Calculated properties

compound	space group	system	method	remark	result
Ag1 Na1 Si1 Te4 Zn1	I-4, #82	-	PET-MAD-S 1.6 (machine-learned potential)	-	K_0 37 GPa
Mo4SnSTe9	Cm	-	HSE06	-	mean density of states in a window of roughly ±0.4 eV centred on E_F 0.218 states/eV per atom
FeCoRuGe	P3m1	P3m1 order with 67% unlike pairs	N12	doubtful: it includes the strain energy of another functional's geometry	ΔE_f -0.25 eV atom⁻¹
Pb3 Ru7	C2/m, #12	-	HSE06	-	volume per atom 16.0 A^3/atom